Computed values

PdSi (space group Pnma), 0.2 at.% excess Pd by r2SCAN + transition-state theory with r2SCAN vibrations (remark: this method missed its lab check on diffusion in compounds; a lower path may exist) → activation energy for net-transport (non-tracer) diffusion of Pd along the c axis at 300 °C 1.28 eV, base-10 logarithm of the net-transport diffusion coefficient of palladium along [001], as distinct from its tracer value, in cm²/s at 100 °C -23.4, base-10 logarithm of the net-transport diffusion coefficient of palladium along [001], as distinct from its tracer value, in cm²/s at 300 °C -17.4, base-10 logarithm of the net-transport diffusion coefficient of palladium along [001], as distinct from its tracer value, in cm²/s at 400 °C -15.7, pre-exponential factor of the net-transport (non-tracer) diffusion coefficient of Pd along the c axis 8e-07 cm²/s, activation volume for net-transport (non-tracer) diffusion of Pd along the c axis -0.59 atomic volumes